Q: What does r2SCAN+rVV10 give for a parallel bilayer of boron phosphide with its upper layer shifted 1/6 of the cell's long diagonal from Ab Ab stacking (sites lettered from the bottom, anions in capitals, Ab Bc is at 1/3) (remark: not checked against measurements)?
A: The energy relative to Ab Bc stacking is 25.16 meV per unit cell, the interlayer distance between facing atomic planes is 3.947 Å and the electrostatic potential difference (vacuum above minus vacuum below) is 40.4 mV.